Simulation summary

At the MACE-MPA-0 (machine-learned potential) level, Rb2Hg2SnI4 (I4/mmm) shows an E_form of -0.93 eV per atom.
According to HSE06, a neutral copper-on-aluminum antisite (CuAl) (site 1 of 5) in rhombohedral TiCuAl₅ (R3m, No. 160) (28-site supercell, all Δμ = 0 relative to the elemental phases) (remark: doubtful: it includes the strain energy of another functional's geometry) has a ΔEf of -0.15 eV.
According to PBEsol, orthorhombic RaBiO₂I (Cmcm, No. 63) has an a of 6.153 Å, a unit-cell parameter b of 14.31 Å, a c lattice constant of 5.874 Å, a density of 7.627 g/cm3, a ⟨dNN⟩ of 2.595 Å and a shortest interatomic contact of 2.221 Å.
According to MACE-MPA-0 (machine-learned potential), monoclinic La₄OsRhFe₂Si₈ (Cm, No. 8) has an aggregate shear-wave velocity VS of 3.172 km/s and a Debye temperature from elastic constants of 394.2 K.
According to HISS, the (11-20) surface of La2Pt3NiIn2 (P3m1) (4.6 Å film) has a calculated energy band gap of 0.00 eV.
According to PBEsol+D3(BJ), hexagonal CsMgBr₃(101̄0) surface (P6₃/mmc, No. 194) (t_film = 13.1 Å) has a conduction band minimum below the vacuum level of 1.13 eV.
According to HSE12s, hexagonal La₃Pt₂AuIn₃ (P6̄2m, No. 189) has a density of states within about 0.4 eV of the Fermi energy of 0.526 states/eV per atom.
According to PET-OMat-S (machine-learned potential), a neutral Br-on-S antisite in Cs2NbSBr5 (I4mm) (36-atom cell, from the pure elements) has a ΔEf of -0.55 eV.
According to r2SCAN, tetragonal SrSc₄Ni₅(110) surface (P4/mmm, No. 123) (t_film = 9.0 Å) has a ⟨dNN⟩ of 2.581 Å, a slab thickness between the outermost nuclei of 8.244 Å and a shortest interatomic contact of 2.445 Å.
At the PBEsol level, monoclinic La₂YIn₃Te₆ (C2/m, No. 12) (remark: without LO-TO splitting) shows a highest Γ-point phonon frequency of 156 cm-1.
At the r2SCAN level, tetragonal ordered Ca₂Au₃InAl₃.₅Ga₀.₅ (I4̄2m, No. 121) shows a density of states within about 0.4 eV of the Fermi energy of 0.380 states/eV per atom and an enthalpy of mixing ΔH_mix from the P4̄m2 end members Ca₂Au₃InGa₄ and Ca₂Au₃InAl₄ of 7.720 meV atom⁻¹.
According to r2SCAN, a neutral vacancy on the oxygen sublattice (VO) (site 4 of 6) in monoclinic SrLaFeSnO₆ (Pc, No. 7) (40-atom host supercell) (remark: not the ground state) has a total spin magnetic moment of the cell of 20 μ_B and a maximum local spin moment of 4.015 μ_B.